DFT results

rev-vdW-DF2//r2SCAN+rVV10 predicts that the reaction H2O(g) → O(surface) + H2(g) on O adsorbed on clean GaAs(110), coverage 17.7 nm⁻² (1.35 nm² cell) (remark: r2SCAN+rVV10 missed its lab check on metals; a rebuilt layer, which a real surface needn't reach) has a mean reaction energy (from zero up to this coverage) of 0.04 eV. RPBE//r2SCAN+rVV10 gives the reaction 1/2 F2(g) → F(surface) on Si(111), with one F on each top Si atom, after adsorbing 6.9 F per nm² (1.15 nm² cell) (remark: r2SCAN+rVV10 missed its lab check on metals; a rebuilt layer, which a real surface needn't reach) a mean reaction energy (from zero up to this coverage) of -3.43 eV and a mean reaction energy (from 5.2 per nm² up to this coverage) of -3.44 eV. r2SCAN+rVV10 predicts that the reaction OH(surface) + HCl(g) → Cl(surface) + H2O(g) on Ge(100)-(2×1) with one OH and one H on each dimer, all OH on the same side of the dimer row, after replacing 3.1 OH per nm² by Cl (1.28 nm² cell) (remark: this method missed its lab check on metals) has a mean reaction energy (from zero up to this coverage) of -0.61 eV and a mean reaction energy (from 2.3 per nm² up to this coverage) of -0.61 eV. HSE06//r2SCAN+rVV10 gives the reaction O(surface) + Br2(g) → 2 Br(surface) + 1/2 O2(g) on structurally rearranged, initially clean (001) face of monoclinic ZrO₂ with 0.9 oxygen atoms per square nanometer each replaced by 2 Br (1.07 nm² cell) (remark: not checked against measurements) a mean reaction energy (from zero up to this coverage) of -1.08 eV. r2SCAN+rVV10 gives the reaction OH(surface) + 1/2 F2(g) → F(surface) + 1/2 O2(g) + 1/2 H2(g) on rearranged form of hydroxylated tetragonal SrTiO3(001), SrO-ended, with OH that bridge two Sr and lattice OH, after replacing 3.3 OH per nm² by F (1.21 nm² cell) (remark: not checked against measurements) a mean reaction energy (from zero up to this coverage) of -1.11 eV.